Crystal & Case & Functional & Shortest bond from adsorbate B to surface O [Å] & Shortest hydrogen bond (O-H···F, from the surface's H to the acceptor) [Å] & Largest change in B-F bond length on adsorption [Å] \\
\hline
BF3 adsorbed on α-quartz SiO2(0001) with 9.7 × 10¹⁴ geminal silanols per cm² & coverage 0.70 per nm², intact & r2SCAN+rVV10 & 1.62 & 1.72 & 0.078 \\